Relaxed structures from a DFT study of the aqueous cleavage of the Zr-O bond of ZrF3-OSi(OH)3 (a cluster model of a silicate of Zr) by HF2⁻; 3 further explicit waters

They can include metastable forms and fragments. Learned potentials proposed many of the starting structures.

The reactants' complex (5 F, 10 H, 7 O, 1 Si and 1 Zr atoms, charge -1, singlet), relaxed in B3LYP-D4 in a continuum of water:
24
pbc="F F F"
O -1.374 1.705 1.589
Si -0.774 2.029 0.096
O -1.814 1.629 -1.105
O -0.686 3.666 -0.041
O 0.651 1.296 -0.101
Zr 2.275 0.142 -0.294
F 3.021 0.971 -1.934
F 3.458 -1.485 -0.389
F 3.487 1.127 0.93
F -0.983 -0.824 2.264
F -2.317 -2.089 0.855
O 1.44 -0.995 1.467
O -1.672 -1.069 -1.536
O 0.971 -1.158 -1.611
H -1.251 0.779 1.913
H -1.841 0.672 -1.343
H -0.229 4.152 0.66
H -1.721 -1.525 1.506
H 0.493 -0.931 1.794
H 1.768 -1.879 1.69
H -1.979 -1.507 -0.707
H -2.139 -1.505 -2.265
H -0.03 -1.143 -1.604
H 1.245 -2.061 -1.834

The products' complex (5 F, 10 H, 7 O, 1 Si and 1 Zr atoms, charge -1, singlet), relaxed in B3LYP-D4 in a continuum of water:
24
pbc="F F F"
O 2.736 1.025 1.072
Si 2.267 -0.539 1.014
O 2.345 -1.203 -0.476
O 3.318 -1.431 1.892
O 0.727 -0.591 1.584
Zr -0.484 1.891 -1.56
F -2.168 0.967 -2.181
F 0.122 2.594 -3.308
F -1.506 3.551 -1.125
F 1.111 2.519 -0.475
F 0.515 0.136 -1.872
O -1.094 1.084 0.482
O -2.967 -0.759 -0.208
O -0.98 -2.464 0.779
H 2.189 1.664 0.561
H 1.707 -0.812 -1.117
H 3.429 -1.234 2.834
H -0.627 -3.015 0.063
H -1.868 0.469 0.436
H -0.395 0.573 0.969
H -3.904 -0.801 0.035
H -2.927 -0.322 -1.083
H 0.15 -1.366 1.319
H -1.698 -1.933 0.365

An intermediate (5 F, 10 H, 7 O, 1 Si and 1 Zr atoms, charge -1, singlet), relaxed in B3LYP-D4 in a continuum of water:
24
pbc="F F F"
O -1.313 1.867 2.777
Si -0.711 0.754 1.727
O -1.65 -0.62 1.766
O 0.78 0.468 2.329
O -0.72 1.217 0.197
Zr -0.507 1.591 -1.788
F -1.08 -0.341 -2.227
F 0.183 1.726 -3.68
F -2.356 2.211 -2.181
F 0.146 3.462 -1.454
F 0.907 -3.114 -0.062
O 1.602 0.796 -1.48
O -1.259 -2.212 -0.395
O 2.255 -0.878 0.481
H -2.229 2.156 2.656
H -1.763 -1.076 2.614
H 1.389 -0.039 1.739
H -1.473 -1.685 0.417
H 2.161 0.607 -2.25
H 1.875 0.165 -0.754
H -1.209 -1.541 -1.125
H -0.075 -2.714 -0.22
H 1.844 -1.759 0.299
H 3.202 -1.04 0.612

An intermediate (5 F, 10 H, 7 O, 1 Si and 1 Zr atoms, charge -1, singlet), relaxed in B3LYP-D4 in a continuum of water:
24
pbc="F F F"
O 2.27 1.325 -2.502
Si 1.361 0.52 -1.395
O 1.045 -0.961 -2.017
O 2.35 0.405 -0.056
O 0.052 1.283 -0.904
Zr -1.717 1.901 -0.059
F -2.545 2.325 -1.84
F -3.438 2.406 0.889
F -2.437 -0.032 -0.163
F -1.039 3.785 0.164
F -0.952 1.422 1.83
O -0.922 -2.142 -0.543
O 0.309 -2.408 1.846
O 1.069 -0.023 2.171
H 1.945 1.378 -3.413
H 0.336 -1.474 -1.555
H 3.201 -0.052 -0.141
H 0.743 -1.011 2.084
H -1.433 -2.882 -0.904
H -1.564 -1.396 -0.422
H -0.33 -2.702 2.515
H -0.189 -2.394 0.985
H 0.249 0.572 2.078
H 1.637 0.156 1.352

An intermediate (5 F, 10 H, 7 O, 1 Si and 1 Zr atoms, charge -1, singlet), relaxed in B3LYP-D4 in a continuum of water:
24
pbc="F F F"
O 1.885 1.472 -1.542
Si 1.28 0.259 -0.663
O 2.191 -1.035 -0.956
O 1.539 0.673 1.034
O -0.301 0.097 -0.649
Zr -2.051 0.632 0.355
F -3.276 0.144 -1.135
F -3.482 1.257 1.615
F -2.175 -1.235 1.158
F -1.86 2.539 -0.344
F -0.67 1.15 1.894
O 0.295 3.609 -1.554
O -1.076 -3.518 0.265
O 1.626 -3.27 0.3
H 1.339 2.311 -1.575
H 1.988 -1.894 -0.473
H 2.318 1.154 1.365
H 0.636 -3.366 0.314
H 0.63 4.329 -0.998
H -0.519 3.288 -1.099
H -1.495 -2.681 0.57
H -1.369 -3.624 -0.652
H 0.658 0.935 1.54
H 1.891 -3.226 1.232

An intermediate (5 F, 10 H, 7 O, 1 Si and 1 Zr atoms, charge -1, singlet), relaxed in B3LYP-D4 in a continuum of water:
24
pbc="F F F"
O 2.13 0.719 -1.1
Si 1.971 -0.57 -0.129
O 2.655 -0.378 1.335
O 2.68 -1.778 -0.97
O 0.358 -0.888 0.148
Zr -1.069 -0.51 1.912
F -2.176 -0.183 3.511
F -1.432 -2.469 1.825
F -0.466 1.425 1.7
F -2.547 -0.123 0.597
F 0.63 -0.812 2.99
O 0.152 2.499 -0.673
O -0.809 -1.239 -2.103
O -2.054 1.152 -1.791
H 1.472 1.455 -0.986
H 2.069 -0.524 2.112
H 2.848 -2.618 -0.518
H -0.091 2.27 0.254
H -1.485 -1.934 -2.11
H 0.316 3.454 -0.682
H -1.308 -0.38 -2.141
H -0.157 -1.097 -0.719
H -1.299 1.722 -1.523
H -2.39 0.809 -0.938

An intermediate (5 F, 10 H, 7 O, 1 Si and 1 Zr atoms, charge -1, singlet), relaxed in B3LYP-D4 in a continuum of water:
24
pbc="F F F"
O 1.261 1 -2.662
Si 1.51 0.913 -1.054
O 1.021 2.2 -0.206
O 3.112 0.793 -0.764
O 0.684 -0.439 -0.515
Zr -1.084 -1.659 -1.203
F 0.005 -2.99 -2.176
F -2.848 -2.413 -1.642
F -0.994 -0.408 -2.794
F -0.819 -2.614 0.533
F -1.245 1.949 0.908
O -2.213 -0.074 -0.125
O 1.075 -1.056 1.903
O -0.27 0.927 3.111
H 0.425 0.591 -2.974
H 0.112 2.155 0.227
H 3.637 0.18 -1.301
H -0.655 1.377 2.312
H -1.822 0.778 0.304
H -3.167 0.052 -0.238
H 0.477 -1.824 1.929
H 0.884 -0.682 0.486
H 0.309 1.585 3.524
H 0.604 -0.341 2.417
